DFT results

We ran DFT (PBEsol) on cubic Cu (space group Fm-3m, No. 225) (tensile axis ∥ [100], all other σij = 0) (remark: past the first instability in r2SCAN) and found that its true stress in tension at 40% strain is 29.2 GPa, its true stress in tension at 42.5% strain is 28.9 GPa and its true stress in tension at 45% strain is 28.4 GPa.
We ran DFT (r2SCAN) on AlN (space group P63mc) (wurtzite structure, under a constant hydrostatic pressure of 8 GPa, in tension along [0001], other stresses relaxed, stress and strain counted from the hydrostatic state) and found that its true stress in tension at 15% strain is 50.5 GPa, its true stress in tension at 17.5% strain is 52.8 GPa, its true stress in tension at 20% strain is 51.7 GPa and its true stress in tension at 22.5% strain is 46.3 GPa.
We ran RPBE on cubic Si (space group Fd-3m, No. 227) (stretched along [100] with all other stress components relaxed to a constant 4 GPa hydrostatic pressure, stress and strain in excess of their hydrostatic values) and found that its true stress in tension at 27.5% strain is 26.4 GPa.
When cubic SrTiO₃ (space group Pm-3m, No. 221) (cubic perovskite structure, in tension along [100], other stresses relaxed) is calculated with RPBE (remark: in r2SCAN the structure is unstable, or nearly so, even before it's strained), the true stress in tension at 30% strain is 17.8 GPa.
We ran RPBE on cubic InSb (space group F-43m, No. 216) (tensile axis ∥ [110], all other σij = 0) and found that its true stress in tension at 15% strain is 4.99 GPa, its true stress in tension at 17.5% strain is 5.39 GPa, its true stress in tension at 20% strain is 5.66 GPa, its true stress in tension at 22.5% strain is 5.85 GPa, its true stress in tension at 25% strain is 5.89 GPa and its true stress in tension at 27.5% strain is 5.78 GPa.
When cubic C (space group Fd-3m, No. 227) (tensile axis ∥ [100], all other σij = 0) is calculated with RPBE, the true stress in tension at 1% strain is 9.99 GPa, the true stress in tension at 2.5% strain is 24.6 GPa, the true stress in tension at 5% strain is 48.1 GPa, the true stress in tension at 7.5% strain is 70.1 GPa, the true stress in tension at 10% strain is 90.6 GPa and the true stress in tension at 12.5% strain is 109.5 GPa.
We ran DFT (r2SCAN) on an ordered alloy with Fe substituting for 1 of 8 Ga atoms in GaN (space group P6₃mc, No. 186) (wurtzite, charge-neutral Ga₇FeN₈ supercell, space group P3m1, uniaxial tension along [0001], other stress components relaxed) and found that its true stress in tension at 1% strain is 3.38 GPa, its true stress in tension at 2.5% strain is 8.45 GPa, its true stress in tension at 5% strain is 16.4 GPa, its true stress in tension at 7.5% strain is 23.6 GPa, its true stress in tension at 10% strain is 29.5 GPa and its true stress in tension at 12.5% strain is 33.4 GPa.
We ran DFT (PBEsol) on cubic InP (space group F-43m, No. 216) (tensile axis ∥ [110], all other σij = 0) and found that its true stress in tension at 1% strain is 0.87 GPa, its true stress in tension at 2.5% strain is 2.09 GPa, its true stress in tension at 5% strain is 3.97 GPa, its true stress in tension at 7.5% strain is 5.63 GPa, its true stress in tension at 10% strain is 7.06 GPa and its true stress in tension at 12.5% strain is 8.26 GPa.
We ran RPBE on hexagonal TaN (space group P-6m2, No. 187) (structure type WC, tensile axis ∥ [0001], other σij = 0) (remark: past the first instability in r2SCAN) and found that its true stress in tension at 17.5% strain is 85.0 GPa, its true stress in tension at 20% strain is 91.3 GPa, its true stress in tension at 22.5% strain is 96.5 GPa, its true stress in tension at 25% strain is 100.5 GPa, its true stress in tension at 27.5% strain is 103.3 GPa and its true stress in tension at 30% strain is 104.8 GPa.
When cubic Al (space group Fm-3m, No. 225) (stretched along [111] with all other stress components relaxed to a constant 8 GPa hydrostatic pressure, stress and strain in excess of their hydrostatic values) is calculated with DFT (PBEsol) (remark: past the first instability in r2SCAN), the true stress in tension at 20% strain is 17.1 GPa, the true stress in tension at 22.5% strain is 17.9 GPa, the true stress in tension at 25% strain is 18.6 GPa, the true stress in tension at 27.5% strain is 19.1 GPa, the true stress in tension at 30% strain is 19.4 GPa and the true stress in tension at 32.5% strain is 19.6 GPa.
When rhombohedral Al₂O₃ (space group R-3c, No. 167) (corundum phase, under uniaxial tensile stress in the [2-1-13] direction) is calculated with DFT (r2SCAN), the true stress in tension at 10.6% strain is 26.6 GPa, the true stress in tension at 11.2% strain is 25.9 GPa and the true stress in tension at 12.5% strain is 23.2 GPa.
When Mo (space group Im-3m) (in tension along [110], other stresses relaxed) is calculated with RPBE, the true stress in tension at 1% strain is 2.71 GPa, the true stress in tension at 2.5% strain is 6.69 GPa, the true stress in tension at 5% strain is 12.9 GPa, the true stress in tension at 7.5% strain is 18.4 GPa, the true stress in tension at 10% strain is 22.8 GPa and the true stress in tension at 12.5% strain is 26.4 GPa.
We ran RPBE on cubic RuAl (space group Pm-3m, No. 221) (relaxed [111] tensile loading at a fixed hydrostatic pressure of −2 GPa, stress and strain measured from equilibrium at that pressure) (remark: past the first instability in r2SCAN) and found that its true stress in tension at 15% strain is 19.8 GPa, its true stress in tension at 17.5% strain is 19.9 GPa, its true stress in tension at 20% strain is 19.5 GPa, its true stress in tension at 22.5% strain is 19.6 GPa, its true stress in tension at 25% strain is 19.7 GPa and its true stress in tension at 27.5% strain is 19.6 GPa.
We ran DFT (PBEsol) on InAs (space group F-43m) (in tension along [100], other stresses relaxed) and found that its true stress in tension at 15% strain is 8.44 GPa, its true stress in tension at 17.5% strain is 9.76 GPa, its true stress in tension at 20% strain is 10.9 GPa, its true stress in tension at 22.5% strain is 11.9 GPa, its true stress in tension at 25% strain is 12.5 GPa and its true stress in tension at 27.5% strain is 13.0 GPa.
When rhombohedral LiNbO₃ (space group R3c, No. 161) (structure type LiNbO₃, tensile axis ∥ [2-1-13], other σij = 0) is calculated with DFT (r2SCAN), the true stress in tension at 1% strain is 1.78 GPa, the true stress in tension at 2.5% strain is 4.26 GPa, the true stress in tension at 5% strain is 7.70 GPa, the true stress in tension at 7.5% strain is 9.70 GPa, the true stress in tension at 8.8% strain is 10.1 GPa and the true stress in tension at 10% strain is 9.82 GPa.
When tetragonal TaAl₃ (space group I4/mmm, No. 139) (D022 structure, in tension along [110], other stresses relaxed) is calculated with RPBE, the true stress in tension at 15% strain is 20.9 GPa, the true stress in tension at 17.5% strain is 21.3 GPa, the true stress in tension at 20% strain is 20.9 GPa and the true stress in tension at 22.5% strain is 19.8 GPa.